First-principles data

At the SevenNet-l3i5 (machine-learned potential) level, the (11-20) surface of TlScGeBr6 (#149) (7.0 Å thick film) shows a surface energy per unit area of 0.08 J m⁻².